{"compound": "Hg3PbS4", "space_group": "Pm-3m", "method": "WC", "remark": "doubtful: it includes the strain energy of another functional's geometry", "enthalpy of mixing ΔH_mix from the Fm-3m end members PbS and HgS [meV per atom]": 29.38}